DFT results

We ran r2SCAN+rVV10 on HfPt$_3$Se$_8$ [C2/m] and found that its arithmetic mean of the Voigt and Reuss shear moduli is 19.39 GPa, its isotropic Young's modulus in the Voigt–Reuss–Hill (VRH) scheme is 49.41 GPa and its polycrystalline Poisson's ratio ν (Hill average) is 0.274.

When Ca$_2$TiMnO$_6$ [P4/mmm] is calculated with SevenNet-l3i5 (machine-learned potential) (remark: not the ground state), the arithmetic mean of the Voigt and Reuss shear moduli is 89.40 GPa, the isotropic Young's modulus in the Voigt–Reuss–Hill (VRH) scheme is 224.8 GPa, the stiffness matrix element C11 is 277.4 GPa, the stiffness matrix element C12 is 81.93 GPa, the stiffness matrix element C13 is 94.66 GPa and the stiffness matrix element C33 is 291.0 GPa.

We ran PET-OMat-S (machine-learned potential) on ordered W$_{0.5}$Mo$_{0.5}$GeSi [Cm] and found that its arithmetic mean of the Voigt and Reuss shear moduli is 138.1 GPa, its isotropic Young's modulus in the Voigt–Reuss–Hill (VRH) scheme is 330.6 GPa, its polycrystalline Poisson's ratio ν (Hill average) is 0.197, its polycrystalline longitudinal sound velocity is 6.310 km s⁻¹, its aggregate shear-wave velocity V$_S$ is 3.876 km s⁻¹ and its elastic Debye temperature θ$_D$ is 522.4 K.

When AuCuSn$_2$ [P$\bar{3}$m1] is calculated with PET-OMAD-S (machine-learned potential), the arithmetic mean of the Voigt and Reuss shear moduli is 28.16 GPa, the isotropic Young's modulus in the Voigt–Reuss–Hill (VRH) scheme is 76.09 GPa, the stiffness matrix element C11 is 111.0 GPa, the stiffness matrix element C12 is 72.48 GPa, the stiffness matrix element C13 is 62.57 GPa and the stiffness matrix element C33 is 152.0 GPa.

When MgHgZn$_4$S$_6$ [R3m] is calculated with PET-OMat-S (machine-learned potential), the arithmetic mean of the Voigt and Reuss shear moduli is 26.50 GPa, the isotropic Young's modulus in the Voigt–Reuss–Hill (VRH) scheme is 69.52 GPa, the stiffness matrix element C11 is 97.05 GPa, the stiffness matrix element C12 is 45.24 GPa, the stiffness matrix element C13 is 38.04 GPa and the stiffness matrix element C33 is 118.7 GPa.

When La$_3$Sn$_2$N$_3$O$_4$ [Immm] is calculated with MACE-MPA-0 (machine-learned potential), the arithmetic mean of the Voigt and Reuss shear moduli is 62.04 GPa, the isotropic Young's modulus in the Voigt–Reuss–Hill (VRH) scheme is 163.5 GPa, the polycrystalline Poisson's ratio ν (Hill average) is 0.318, the polycrystalline longitudinal sound velocity is 5.716 km s⁻¹, the aggregate shear-wave velocity V$_S$ is 2.953 km s⁻¹ and the elastic Debye temperature θ$_D$ is 401.0 K.

We ran PET-OMat-S+D3(BJ) (machine-learned potential) on ordered GaTe$_{0.5}$Se$_{0.5}$ [Cm] and found that its arithmetic mean of the Voigt and Reuss shear moduli is 16.93 GPa and its isotropic Young's modulus in the Voigt–Reuss–Hill (VRH) scheme is 42.00 GPa.

When chalcopyrite silver gallium sulfide [I$\bar{4}$2d] is calculated with r2SCAN, the arithmetic mean of the Voigt and Reuss shear moduli is 20.32 GPa, the isotropic Young's modulus in the Voigt–Reuss–Hill (VRH) scheme is 55.51 GPa, the stiffness matrix element C11 is 91.37 GPa, the stiffness matrix element C12 is 60.02 GPa and the stiffness matrix element C13 is 60.32 GPa. Measurements on it find a shear modulus of 19 GPa, a Young's modulus of 52 GPa, a C11 of 87.9 GPa (tetragonal, single crystal, 298 K), a C12 of 58.4 GPa (chalcopyrite, Brillouin scattering) and a C13 of 59.2 GPa (tetragonal, single crystal, 298 K).

When ordered Cd$_{0.5}$Zn$_{0.5}$MnTe$_2$ [Cm] is calculated with MACE-MPA-0 (machine-learned potential), the arithmetic mean of the Voigt and Reuss shear moduli is 13.31 GPa and the isotropic Young's modulus in the Voigt–Reuss–Hill (VRH) scheme is 35.83 GPa.

We ran PET-OMAD-S (machine-learned potential) on wurtzite magnesium oxide (on the lattice of ZnO) and found that its arithmetic mean of the Voigt and Reuss shear moduli is 49.32 GPa, its isotropic Young's modulus in the Voigt–Reuss–Hill (VRH) scheme is 130.5 GPa, its stiffness matrix element C11 is 199.8 GPa, its stiffness matrix element C12 is 103.2 GPa, its stiffness matrix element C13 is 77.65 GPa and its stiffness matrix element C33 is 189.8 GPa. Measurements on unstrained MgO (cubic, Fm-3m) find a Young's modulus of 320 GPa. Measurements on unstrained MgO (periclase, Fm-3m) find a shear modulus of 129.4 GPa (298 K, Voigt-Reuss-Hill average).

We ran PBEsol on LaCaAlTiO$_6$ [F$\bar{4}$3m] and found that its arithmetic mean of the Voigt and Reuss shear moduli is 119.5 GPa, its isotropic Young's modulus in the Voigt–Reuss–Hill (VRH) scheme is 298.4 GPa, its stiffness matrix element C11 is 347.2 GPa, its stiffness matrix element C12 is 122.8 GPa and its stiffness matrix element C44 is 124.6 GPa.

When ordered In$_{0.75}$Ga$_{0.25}$P$_{0.5}$As$_{0.5}$ [R3m] is calculated with r2SCAN, the arithmetic mean of the Voigt and Reuss shear moduli is 34.70 GPa, the isotropic Young's modulus in the Voigt–Reuss–Hill (VRH) scheme is 88.49 GPa, the stiffness matrix element C11 is 117.7 GPa, the stiffness matrix element C12 is 41.83 GPa and the stiffness matrix element C13 is 35.31 GPa.

When Ta$_3$W$_2$Ru$_5$ [P4/mmm] is calculated with MACE-MPA-0 (machine-learned potential), the arithmetic mean of the Voigt and Reuss shear moduli is 77.91 GPa, the isotropic Young's modulus in the Voigt–Reuss–Hill (VRH) scheme is 210.7 GPa, the stiffness matrix element C11 is 414.0 GPa, the stiffness matrix element C12 is 141.8 GPa, the stiffness matrix element C13 is 184.8 GPa and the stiffness matrix element C33 is 300.0 GPa.

We ran PET-MAD-S 1.6 (machine-learned potential) on NbMo3N4 [C2/m] and found that its arithmetic mean of the Voigt and Reuss shear moduli is 169.5 GPa and its isotropic Young's modulus in the Voigt–Reuss–Hill (VRH) scheme is 424.8 GPa.

When ZrNbSi$_2$ [Pmmm] is calculated with PET-OMAD-S (machine-learned potential), the arithmetic mean of the Voigt and Reuss shear moduli is 51.80 GPa, the isotropic Young's modulus in the Voigt–Reuss–Hill (VRH) scheme is 139.3 GPa, the polycrystalline Poisson's ratio ν (Hill average) is 0.345, the polycrystalline longitudinal sound velocity is 6.004 km s⁻¹, the aggregate shear-wave velocity V$_S$ is 2.923 km s⁻¹ and the elastic Debye temperature θ$_D$ is 384.4 K.

We ran SevenNet-l3i5 (machine-learned potential) on CaPbHf$_2$O$_6$ [P4/mmm] and found that its arithmetic mean of the Voigt and Reuss shear moduli is 83.21 GPa, its isotropic Young's modulus in the Voigt–Reuss–Hill (VRH) scheme is 214.0 GPa, its stiffness matrix element C11 is 334.4 GPa, its stiffness matrix element C12 is 81.88 GPa, its stiffness matrix element C13 is 83.18 GPa and its stiffness matrix element C33 is 335.0 GPa.